Computed values

Ba₈Cu₃Au₃Zn₂ (Fmm2, No. 42), Fmm2 ordered phase, 25% dissimilar pairs | PET-OMat-S (machine-learned potential) | energy relative to the Fmm2 order with 100% unlike pairs 0.145 meV/atom